Calculations on CoGe2 (space group Cmce, #64) (+0.75% (001) biaxial strain) with r²SCAN+SOC yield an average DOS within approximately ±0.4 eV of the Fermi level of 0.401 states/eV per atom.
With r2SCAN meta-GGA, we obtain for CoPd3Si8 (space group Cmmm, #65) (at the lattice parameters of CoNi3Si8) an average DOS within approximately ±0.4 eV of the Fermi level of 0.107 states/eV per atom.
Calculations on Ca4InGa5Si2 (space group Imm2, #44) with r2SCAN meta-GGA yield an average DOS within approximately ±0.4 eV of the Fermi level of 0.339 states/eV per atom.
Calculations on InSb-IV (space group Cmcm, #63) ([001] axis strained uniaxially by -1.2%) with r2SCAN meta-GGA (remark: doubtful: it relaxed to a cell whose proportions differ from the given one's by over 8%) yield an average DOS within approximately ±0.4 eV of the Fermi level of 0.374 states/eV per atom, an E_strained − E_unstrained of 0.404 meV/atom and a longitudinal stress in uniaxial tension (+) or compression (−) of -0.535 GPa.